DFT results

AuMnO2 (No. 166) / r2SCAN / D_calc 9.439 g/cc / average nearest-neighbor distance ⟨d_NN⟩ 2.039 Å / a-axis lattice constant 3.078 Å / average of the 6 shortest interatomic distances from the Mn site 2.032 Å
ZrNi7 (No. 187) / r2SCAN / D_calc 8.908 g/cc / average nearest-neighbor distance ⟨d_NN⟩ 2.474 Å / a-axis lattice constant 5.117 Å / c-axis length 4.128 Å / average of the 12 shortest interatomic distances from the Zr site 2.578 Å
In4CO4 (Cmc21) / r2SCAN / D_calc 5.319 g/cc / average nearest-neighbor distance ⟨d_NN⟩ 2.088 Å / a-axis lattice constant 6.668 Å / cell length b 9.645 Å / c-axis length 10.39 Å / average of the 4 shortest interatomic distances from the In site 2.113 Å
NaCl-type MgTe, +1% strain applied along the [001] axis / HSE06 / D_calc 4.825 g/cc / average nearest-neighbor distance ⟨d_NN⟩ 2.956 Å / minimum first-shell distance around Te 2.956 Å / distance from Te to its farthest first-shell neighbor 2.992 Å / mean strain normal to the load axis -0.215 % [measured: unstrained MgTe (wurtzite, P63mc): density = 3.85 g/cm³]
Rb2ZrBr6 (No. 225) / PBEsol / D_calc 4.118 g/cc / average nearest-neighbor distance ⟨d_NN⟩ 2.868 Å / a-axis lattice constant 10.62 Å / average of the 6 shortest interatomic distances from the Zr site 2.615 Å
SbBiTe3 (C2/m) / r2SCAN+D3(BJ) / D_calc 6.935 g/cc / average nearest-neighbor distance ⟨d_NN⟩ 2.968 Å / a-axis lattice constant 15.26 Å / cell length b 4.312 Å / c-axis length 10.43 Å / lattice parameter β (conventional cell) 94.94 °
C28H32CdO9 (No. 5), under 3 GPa pressure / r2SCAN+D3(BJ) / D_calc 1.883 g/cc / average nearest-neighbor distance ⟨d_NN⟩ 1.144 Å / minimum first-shell distance around Cd 2.246 Å / relative change in volume ΔV/V_0 -13.19 %
Cs2ZrClBr5 (No. 107) / r2SCAN / D_calc 4.042 g/cc / average nearest-neighbor distance ⟨d_NN⟩ 2.872 Å / a-axis lattice constant 7.724 Å / c-axis length 10.91 Å / average of the 6 shortest interatomic distances from the Zr site 2.611 Å
Sr3N2 (No. 164) / r2SCAN / D_calc 3.820 g/cc / average nearest-neighbor distance ⟨d_NN⟩ 2.554 Å / a-axis lattice constant 3.889 Å / c-axis length 9.653 Å / mean first-shell distance at the Sr site 2.652 Å
RuPt4Ni3Si4 (No. 6) / r2SCAN / D_calc 12.56 g/cc / average nearest-neighbor distance ⟨d_NN⟩ 2.334 Å / a-axis lattice constant 5.837 Å / cell length b 3.725 Å / c-axis length 7.118 Å / lattice parameter β (conventional cell) 91.52 °
Co4RhNi (No. 187) / PBEsol / D_calc 9.922 g/cc / average nearest-neighbor distance ⟨d_NN⟩ 2.433 Å / a-axis lattice constant 2.527 Å / c-axis length 12.02 Å / average of the 12 shortest interatomic distances from the Rh site 2.553 Å
AgInMnTe2 (No. 119) / PBEsol / D_calc 6.773 g/cc / average nearest-neighbor distance ⟨d_NN⟩ 2.912 Å / a-axis lattice constant 4.203 Å / c-axis length 14.79 Å / average of the 8 shortest interatomic distances from the In site 3.535 Å
Li2HgGeS3Se (No. 9) / HSE06 / D_calc 4.274 g/cc / average nearest-neighbor distance ⟨d_NN⟩ 2.324 Å / a-axis lattice constant 10.91 Å / cell length b 8.103 Å / c-axis length 8.122 Å / lattice parameter β (conventional cell) 90.59 °
InB4NP4 (No. 160) / r2SCAN / D_calc 3.822 g/cc / average nearest-neighbor distance ⟨d_NN⟩ 1.908 Å / a-axis lattice constant 3.044 Å / c-axis length 48.07 Å / average of the 4 shortest interatomic distances from the In site 2.954 Å
Sc4C3 (I-43d), -0.8% biaxial strain in the (110) plane / HSE06 / D_calc 3.874 g/cc / average nearest-neighbor distance ⟨d_NN⟩ 2.241 Å / minimum first-shell distance around Sc 2.241 Å / distance from Sc to its farthest first-shell neighbor 2.253 Å / strain component in the direction normal to (110) 0.542 %
CuZnInO3 (No. 156) / r2SCAN+D3(BJ) / D_calc 7.245 g/cc / average nearest-neighbor distance ⟨d_NN⟩ 2.148 Å / a-axis lattice constant 3.191 Å / c-axis length 7.582 Å / average of the 6 shortest interatomic distances from the In site 2.197 Å